Within r²SCAN+rVV10, Rb3Tl3AgCl8 (space group C2/m) is found to have a Néel point of 2.6 K, a TMF of 3.9 K, a paramagnetic Curie temperature θp of -4.2 K and a magnon band width of 2.6 meV. Within r²SCAN+rVV10, C6H12MnN8O2 (space group C2/c) is found to have a Néel point of 63 K, a TMF of 156 K, a paramagnetic Curie temperature θp of -172 K, a magnon band width of 17 meV and a fastest spin-wave speed of 9.2 km s⁻¹.